According to one-shot HSE06 on r2SCAN+rVV10 orbitals and geometries, an isolated slab with 8 metal-atom layers built from bulk P21/c HfO2 in the (-101) orientation (4 H2O adsorbed on each surface per 35 Å² cell) (remark: not checked against measurements; some molecules are loosely bound and turn easily; sensitive to the arrangement of H; the k-mesh can miss a band edge) has a bulk-referenced electron affinity (average of the two surfaces) of 1.92 eV.